Simulation summary

reaction AlH3(N(CH3)3)* → AlH3* + N(CH3)3* on Al/Ni-terminated NiAl(110) precovered with 1.2 iPr-dad per nm², 1.64 nm² cell, iPr-dad: 1,4-diisopropyl-1,4-diazabutadiene / harmonic transition-state theory on RPBE//rev-vdW-DF2 (remark: the barrier may be too high, as the path starts above the reactants' lowest state; may be too fast, as any rise to the separated fragments isn't counted) / log₁₀ of the forward rate constant k_f (s⁻¹) at 200 °C: 6.7 / log₁₀ of the forward rate constant k_f (s⁻¹) at 300 °C: 8.0 / log₁₀ of the forward rate constant k_f (s⁻¹) at 400 °C: 9.0 / log10 of the reactive sticking probability at 300 °C, assuming no blocking by the layer: -9.3
amorphous SiO2 surface with OH at an areal density of 4.1 nm⁻², W atom (in a molecule with no bond to the surface; bonded to 6 Cl) of intact adsorbed WCl6, surface coverage 0.69 nm⁻² / HSE06 ΔSCF on r²SCAN+rVV10 geometries (remark: not checked against measurements; one small patch, and a learned potential made the glass; the surface is metastable, as it has a lower form; less sure, as electrons probably drifted into a level that the hole pulls down; less sure for a transition metal in a compound) / W 4f7/2 XPS peak shift in binding energy, referenced to W with 6 bonded Cl neighbours in WCl6 vapour: -0.51 eV
pristine (-111) facet of m-HfO2, one impact of a neutral 50 eV Ar atom, at 30° polar incidence onto a 0 K slab, trajectory passing 1.97 Å from O 1.0 Å below the top and 0.48 Å from Hf 1.5 Å below the top, evaluated at the projectile's force maximum / PBEsol on r²SCAN geometries (remark: not checked against measurements; one trajectory, not a mean) / potential energy U, with U = 0 for the slab at rest and the projectile infinitely far away: 34.06 eV
clean anatase TiO2(101) surface, surface Ti atom (bonded to 5 O, and to O of the adsorbate; 0.8 Å below the adsorbate-free surface's top heavy atom; one of 2 alike) beside intact adsorbed RuO4, surface coverage 0.86 nm⁻² / PBEsol ΔSCF on r²SCAN+rVV10 geometries (remark: its lab check passed, but had no case like this; its calibration, in a metal, may not carry over; less sure for a transition metal in a compound) / Ti 2p3/2 binding energy (referenced to the vacuum level of the adsorbate-free surface, calibrated to one measured line): 462.88 eV
platinum (Pt) [#225], isolated 0.68 nm thick (111) slab, thickness: 3 atomic layers, adsorbate: F (ordered, top side only), coverage: 7.5 atoms/nm² / r²SCAN on rescaled PBEsol geometries (remark: not checked against measurements) / fluorine adsorption energy ΔE_ads per adatom (referenced to ½ F2, negative if favorable, without zero-point correction): -2.17 eV
trinickel aluminide (Ni3Al) [#221], one I atom captured by the Ni monovacancy / r²SCAN+rVV10 on rescaled r²SCAN geometries (remark: not checked against measurements; run without spin, though r2SCAN would give the crystal moments; the lowest interstitial has a host atom off its site, which may take a high barrier to reach; in the undisturbed crystal it would dissolve less, bind to vacancies much more strongly and perhaps move faster; the small cell strains the interstitial, raising its energy) / log₁₀(N_vac/N_host) for a trapped I fraction of 0.5 at T = 100 °C: -71.2 / log₁₀(N_vac/N_host) for a trapped I fraction of 0.5 at T = 400 °C: -39.1 / log₁₀(N_vac/N_host) for a trapped I fraction of 0.5 at T = 800 °C: -24.2
dissociation of adsorbed SiCl4 into adsorbed SiCl3 and Cl on CH2CHCH2-precovered Ni/Si-terminated NiSi(111) (1.7 CH2CHCH2/nm²), periodic surface cell of 1.16 square nanometres / RPBE//rev-vdW-DF2 (remark: DFT didn't follow the whole path; the reactant is unbound in this method, so this means little) / activation barrier relative to the adsorbed reactant: 0.84 eV
antipolar orthorhombic (Pbca) Hf0.5Zr0.5O2 with S on 1.56% of the anion sites, stress-free, one quasi-random Hf16Zr16O63S cell / r²SCAN+rVV10 / effective CN of Hf: 6.8 / mean bond length of hafnium atoms: 2.138 angstrom / effective CN of Zr: 6.8 / mean bond length of zirconium atoms: 2.154 angstrom / effective CN of O: 3.4 / mean bond length of oxygen atoms: 2.143 angstrom
bare Ta(110) surface, ordered monolayer of the phosphonic acid C11H26NO3P (R-PO(OH)2 → RPO3H* + ½ H2, R = 11-aminoundecyl), molecular coverage 3.72 nm⁻², 2 per periodic cell / rev-vdW-DF2 (remark: not checked against measurements) / reaction energy per molecule relative to the uncoated surface and gas-phase molecules (negative = favorable): -4.00 eV / monolayer formation energy per unit area from the uncoated surface and the gas (negative if favourable): -14.9 eV/nm² / work function of the bare surface: 5.02 eV
aqueous conversion of [Pb(HO2)3]⁻ (trigonal pyramidal, singlet, ligand bound by 3 O, protonated at O ×3) to [Pb(HO2)3(H2O)]⁻ (seesaw, singlet, ligand bound by 3 O, protonated at O ×3), balanced by liquid water; ligand, in any protonation state: peroxide / ωB97M-V/SMD//B3LYP-D4 with 12 explicit outer waters and a learned potential's vibrations (remark: not checked against measurements; unsure by about 10 kJ/mol) / standard ΔG at 25 °C: 5.0 kJ/mol
2×1 reconstruction of the clean Ge(001) surface, reaction AsH3(g) → AsH2* + H* (dissociative adsorption; AsH2 goes to the B atom and H to the Ge atom) at the two atoms of one dimer (bare Ge and bare B), 2.56 nm² simulation cell / rev-vdW-DF2//r²SCAN+rVV10 (remark: not checked against measurements) / ΔE_ads before reaction (negative if bound): -0.70 eV / product energy referenced to the separated reactants: -1.33 eV / energy of reaction from isolated reactants to product, at the best site identified: -1.72 eV
monoclinic HfO2(010) between tungsten(110) electrodes, added O atom (bonded to 5 W at 1.93 to 2.31 Å; 2.5 Å into the electrode from the electrode's outer plane) at interstitial O (2.5 Å into the electrode from the electrode's outer plane) in a stack / LAK ΔSCF on r²SCAN geometries (remark: atoms' shifts narrowly missed their lab check; one small model of the interface) / O 1s BE (vs. E_F, calibrated to one measured line): 532.01 eV
titanium diboride (TiB2) [#191], vanadium diffusion by exchange with a vacancy, Ti-site substitutional–vacancy pair, vacancy also on the Ti site / DFT-r2SCAN (remark: not checked against measurements; may not be converged with the cell's size) / vacancy–solute binding energy, positive for attraction: 0.25 eV
rhombohedral BaTiO3 [R3m], Sc on Ti's site / DFT-r2SCAN / shortest Sc–O separation, defect charge +1: 2.03 angstrom / Sc displacement from the ideal lattice site, charge state +1: 0.20 angstrom / shortest Sc–O separation, defect charge 0: 2.08 angstrom / Sc displacement from the ideal lattice site, charge state 0: 0.10 angstrom
gas-phase dissociation Co(EtCp)F → CoF + EtCp / ωB97M-V//ωB97X-D3(BJ) (remark: not checked against measurements; a ground state's spin is unsure; spin-contaminated) / dissociation energy at 0 K: 3.48 eV
oxygen vacancy (V_O) in the vicinity of the HfO2/GaN(0001) interface, 3.3 Å from the Ga-face GaN (0001) interface (interface 1) into the amorphous HfO2, bonded to 4 Hf / DFT-HSE06 (remark: one site in one model; one charge is only metastable; the defect moves or rebonds away from this site; a lower structure may be missing; this method missed its lab check; includes rebonding) / ε_vert(+1→+2) − E_VBM(GaN): 1.49 eV / mass-weighted distortion ΔQ (+2/+1): 27.1 amu^½ Å